crystal & symmetry & case & theory & remark & result \\
\hline
Mn$_{3}$NaO$_{6}$ & No. 12 & - & HSE06 & - & net magnetization 0.80 μ_B/atom \\
rhombohedral perovskite AlBiO$_{3}$ & - & - & r2SCANh & - & theoretical width of the largest electronic gap close to E$_{F}$ 4.225 eV; theoretical gap between the highest occupied and lowest unoccupied levels 4.225 eV \\
B8 aluminium arsenide & - & silicon incorporated on the aluminum sublattice, 1 in 18 & r2SCAN+SOC & - & electronic density of states near the Fermi level (within about 0.4 eV) 0.159 states/eV per atom \\
Ni$_{7}$Pd & No. 123 & - & PET-OMat-S (machine-learned potential) & - & VRH shear modulus G 84.91 GPa; Young's modulus (Voigt–Reuss–Hill average) 222.7 GPa; elastic constant C$_{11}$ 326.2 GPa; elastic constant C$_{12}$ 103.2 GPa; elastic constant C$_{13}$ 165.6 GPa; elastic constant C$_{33}$ 252.0 GPa \\
AcOPZn & No. 129 & - & r2SCAN+D3(BJ) & - & m$_{e}$* 0.25 m_0 \\
LaCuZnGa2 & I-4m2 & - & optB88-vdW & - & electronic density of states near the Fermi level (within about 0.4 eV) 0.445 states/eV per atom \\
Ge$_{2}$NbO$_{8}$Y & No. 119 & silicon incorporated on the germanium sublattice (site 1 of 2), 1 in 8 & r²SCAN & - & unit-cell parameter a 6.768 angstrom; c 6.196 angstrom; average distance from the dopant site to its 4 nearest neighbors 1.647 angstrom; volumetric strain based on volume per atom -0.875 % \\
Ta9Pd25Si2 & Cm & close pair & HSE06 & - & electronic density of states near the Fermi level (within about 0.4 eV) 0.356 states/eV per atom \\
Ni2AuSn4 & R-3m & (11-20) surface, 4.2 Å film & BEEF-vdW & doubtful & electronic density of states near the Fermi level (within about 0.2 eV) 0.570 states/eV per atom \\
1T-platinum(IV) selenide & - & antimony incorporated on the platinum sublattice, 1 in 9 & r2SCAN+D3(BJ) & - & substitution energy 0.94 eV \\
Ga4P3Sb & I-42m & (100) surface, 8.4 Å film & optPBE-vdW & doubtful: the cells may differ in a second way, such as a distortion that only some of them made, so their differences needn't come from the stated change & work function φ 4.88 eV \\
Y2Ir4GaGe3 & P-4m2 & - & HSE12s & - & electronic density of states near the Fermi level (within about 0.4 eV) 0.432 states/eV per atom \\
Ti3C2O & C2/m & neutral Ti vacancy (site 1 of 2), 36-atom cell & GGA-PBEsol & - & electronic density of states near the Fermi level (within about 0.4 eV) 0.292 states/eV per atom \\
HfSiTa & No. 129 & (1 0 0) face, 7.6 Å film & LDA & doubtful: it includes the strain energy of another functional's geometry & surface energy per unit area 2.94 J/m² \\
FeRuSi & No. 63 & cobalt incorporated on the iron sublattice, 25% Co & AM05 & - & electronic density of states near the Fermi level (within about 0.4 eV) 0.928 states/eV per atom; spin polarization near the Fermi level -22.49 %; total magnetic moment per cell 7.492 Bohr magnetons; maximum local spin moment 1.918 Bohr magnetons \\
monoclinic gadolinium orthoniobate & - & tantalum incorporated on the niobium sublattice, 1 in 4 & GGA-PBEsol & - & total magnetic moment per cell 28 Bohr magnetons; maximum local spin moment 6.873 Bohr magnetons \\
CrSn2 & Fddd & - & PBEsol+DMFT & not the ground state & max. long-lived d moment (PM state) 3.492 Bohr magnetons; maximum short-time (τ = 0) d-shell moment 3.729 Bohr magnetons \\
Hf$_{3}$S$_{3}$Se$_{2}$Te & No. 156 & neutral sulfur-on-tellurium antisite, 36-atom cell & rVV10 & - & electronic density of states near the Fermi level (within about 0.4 eV) 0.162 states/eV per atom \\
LaAg2Zn & R-3m & neutral Zn-on-La antisite, 32-atom cell & HISS & - & electronic density of states near the Fermi level (within about 0.4 eV) 0.478 states/eV per atom \\
C$_{4}$SiTiW$_{2}$ & No. 156 & - & LDA & - & electronic density of states near the Fermi level (within about 0.2 eV) 0.480 states/eV per atom \\
As$_{4}$Ca$_{3}$Cu$_{2}$Ni$_{2}$ & No. 164 & neutral vacancy on the nickel sublattice, 33-atom cell, from the pure elements & GGA-PBEsol & - & defect formation energy 1.40 eV \\
Cu$_{2}$La$_{2}$O$_{5}$ & No. 55 & (0 1 0) face, 10.4 Å film & TM & - & electronic density of states near the Fermi level (within about 0.2 eV) 0.317 states/eV per atom \\
NbZn$_{5}$Zr$_{4}$ & No. 123 & (1 1 0) face, 4.8 Å film & HSEsol & doubtful: it includes the strain energy of another functional's geometry & surface energy per unit area 1.94 J/m² \\
Zn2Cd2S3Se & Pmm2 & - & WC & - & atomic volume 22.5 Å³/atom \\